Q: What does MGGAC give for MgYCu₂ intermetallic (P6₃/mmc, no. 194) (under 5 GPa)?
A: The density of electronic states g(E) within roughly 0.2 eV on either side of the Fermi level is 0.698 states/eV per atom.